According to DFT-r2SCAN, tetragonal Ga$_{4}$CoMn (P4/mmm) has a density of 7.47 g/cm³, an energy above competing phases of 47 meV/atom, a cohesive energy of 3.38 eV/atom and a states at Fermi level of 0.40 per eV per atom.
According to DFT-r2SCAN, triclinic Cu$_{3}$Ag$_{2}$O$_{6}$ (P$\bar{1}$) has a density of 6.18 g/cm³, an energy above competing phases of 52 meV/atom, a cohesive energy of 3.60 eV/atom and a states at Fermi level of 0.38 per eV per atom.
At the DFT-r2SCAN level, triclinic MoSr$_{2}$BaSe$_{6}$ (P$\bar{1}$) shows a density of 5.05 g/cm³, an energy above competing phases of 46 meV/atom and a cohesive energy of 4.26 eV/atom.
At the DFT-r2SCAN level, Cu2RuO6 (P2/m) shows a density of 5.07 g/cm³, an energy above competing phases of 214 meV/atom, a cohesive energy of 4.01 eV/atom and a states at Fermi level of 0.26 per eV per atom.
According to r²SCAN+rVV10, trigonal SnOHBr (P3) has a density of 4.66 g/cm³, an energy above competing phases of 55 meV/atom and a cohesive energy of 3.56 eV/atom.
According to DFT-r2SCAN, tetragonal NiGe$_{4}$ (I4/mmm) has a density of 6.58 g/cm³, an energy above competing phases of 245 meV/atom, a cohesive energy of 3.89 eV/atom and a states at Fermi level of 0.26 per eV per atom.
According to r²SCAN+rVV10, monoclinic CrAlScFeTe$_{6}$ (Cm) has a density of 5.19 g/cm³, an energy above competing phases of 70 meV/atom and a cohesive energy of 3.73 eV/atom.
At the DFT-r2SCAN level, trigonal MnNiO$_{2}$ (P3m1) shows a density of 5.63 g/cm³, an energy above competing phases of 168 meV/atom and a cohesive energy of 4.83 eV/atom.
According to DFT-r2SCAN, MnTe2 (P-3m1) has a density of 6.29 g/cm³, an energy above competing phases of 2 meV/atom and a states at Fermi level of 0.41 per eV per atom. In experiments on MnTe2 (Pa-3), the density is 6.15 g/cm³ (from lattice constant).
According to DFT-r2SCAN, rhombohedral Tc$_{3}$GaO$_{12}$ (R3) (no spin) has a density of 4.72 g/cm³ and a cohesive energy of 4.84 eV/atom.
According to DFT-r2SCAN, Ca3Ag4Au3 (I4/mmm) has a density of 8.06 g/cm³, an energy above competing phases of 146 meV/atom, a cohesive energy of 3.18 eV/atom and a states at Fermi level of 0.35 per eV per atom.
According to r²SCAN+rVV10, trigonal Hg$_{2}$CaAs$_{2}$ (P$\bar{3}$m1) has a density of 8.12 g/cm³, an energy above competing phases of 66 meV/atom, a cohesive energy of 2.43 eV/atom and a states at Fermi level of 0.02 per eV per atom.
At the r²SCAN+rVV10 level, triclinic SbBSeS$_{3}$ (P1) shows a density of 3.68 g/cm³, an energy above competing phases of 19 meV/atom and a cohesive energy of 3.84 eV/atom.
At the DFT-r2SCAN level, rhombohedral Ta$_{2}$Zr$_{2}$C$_{3}$ (R$\bar{3}$m) (no spin) shows a density of 10.28 g/cm³, a cohesive energy of 8.03 eV/atom and a states at Fermi level of 0.227 per eV per atom.
At the r²SCAN+U level, Rb14Fe17O32 (R32) shows a density of 4.12 g/cm³.
At the DFT-r2SCAN level, monoclinic Sr$_{2}$TeO$_{5}$ (P2$_{1}$/c) shows a density of 5.39 g/cm³, an energy above competing phases of 19 meV/atom and a cohesive energy of 4.82 eV/atom.
According to r²SCAN+U, NaLaMn2O6 (Pmma) has a density of 5.71 g/cm³ and an energy above competing phases of 37 meV/atom.
According to SCAN, cubic Cs$_{4}$SiTe$_{4}$ (P$\bar{4}$3n) has a density of 4.04 g/cm³.
According to DFT-r2SCAN, orthorhombic Mn$_{3}$ScSi (Pnma) has a density of 4.98 g/cm³, an energy above competing phases of 40 meV/atom, a cohesive energy of 4.04 eV/atom and a states at Fermi level of 0.63 per eV per atom.
According to DFT-r2SCAN, monoclinic MoInO$_{3}$ (C2/m) has a density of 5.37 g/cm³, an energy above competing phases of 64 meV/atom and a cohesive energy of 5.13 eV/atom.
According to DFT-r2SCAN, CoNi7 (P-6m2) has a density of 9.24 g/cm³, an energy above competing phases of 46 meV/atom, a cohesive energy of 4.62 eV/atom and a states at Fermi level of 1.56 per eV per atom.
At the r²SCAN+U level, Sr3NiO5 (I4/mmm) shows a density of 4.38 g/cm³ and an energy above competing phases of 215 meV/atom.
According to DFT-r2SCAN, tetragonal AlIn$_{2}$N$_{2}$ (I$\bar{4}$m2) has a density of 6.24 g/cm³, an energy above competing phases of 242 meV/atom, a cohesive energy of 4.04 eV/atom and a states at Fermi level of 0.15 per eV per atom.
According to r²SCAN+rVV10, orthorhombic Re$_{2}$BiKO$_{6}$ (Pmn2$_{1}$) has a density of 9.47 g/cm³, an energy above competing phases of 187 meV/atom and a cohesive energy of 5.21 eV/atom.
According to DFT-r2SCAN, orthorhombic NiBe$_{4}$O$_{5}$ (Pmn2$_{1}$) has a density of 3.96 g/cm³, an energy above competing phases of 29 meV/atom and a cohesive energy of 5.99 eV/atom.
According to DFT-r2SCAN, tetragonal HgLiO (I4/mmm) has a density of 7.27 g/cm³, an energy above competing phases of 32 meV/atom and a cohesive energy of 2.83 eV/atom.
According to DFT-r2SCAN, Ni2TaSi (P63/mmc) has a density of 10.67 g/cm³, an energy above competing phases of 89 meV/atom, a cohesive energy of 6.02 eV/atom and a states at Fermi level of 0.67 per eV per atom.
At the DFT-r2SCAN level, monoclinic NiCrSi$_{2}$ (P2$_{1}$) shows a density of 5.96 g/cm³, an energy above competing phases of 64 meV/atom, a cohesive energy of 4.68 eV/atom and a states at Fermi level of 0.36 per eV per atom.
According to r²SCAN+U, tetragonal TiMn$_{2}$O$_{6}$ (P4$_{2}$/mnm) has a density of 4.85 g/cm³ and an energy above competing phases of 15 meV/atom.
At the DFT-r2SCAN level, cubic W$_{4}$LaO$_{12}$ (Im$\bar{3}$m) shows a density of 7.73 g/cm³, an energy above competing phases of -1 meV/atom, a cohesive energy of 6.66 eV/atom and a states at Fermi level of 0.20 per eV per atom.
According to DFT-r2SCAN, hexagonal Fe$_{6}$Ge$_{2}$Si (P$\bar{6}$2m) has a density of 7.72 g/cm³, an energy above competing phases of 53 meV/atom, a cohesive energy of 4.57 eV/atom and a states at Fermi level of 0.33 per eV per atom.
According to DFT-r2SCAN, trigonal ScZnN (P3) has a density of 5.49 g/cm³, an energy above competing phases of 106 meV/atom, a cohesive energy of 4.78 eV/atom and a states at Fermi level of 0.15 per eV per atom.